{"formula": "CoCaS2O8", "sg": "C2/m", "case": "120° spin spiral", "xc": "HSEsol", "largest local spin magnetic moment μ_spin [μ_B]": 2.744, "relative energy vs. the run started with all spins parallel [meV per Co atom]": -1.715}
{"formula": "MnSr2CdO5", "sg": "Immm", "xc": "DFT (LDA)", "remark": "not the ground state", "largest local spin magnetic moment μ_spin [μ_B]": 2.498}
{"formula": "FeBi2TiO6", "sg": "R-3", "case": "+3% (0001) biaxial strain", "xc": "DFT-r2SCAN", "largest local spin magnetic moment μ_spin [μ_B]": 3.673, "mean in-plane stress (negative in compression) [GPa]": 8.236}
{"formula": "hexagonal U3O8", "case": "initial space group Amm2", "xc": "DFT-r2SCAN", "largest local spin magnetic moment μ_spin [μ_B]": 0.593}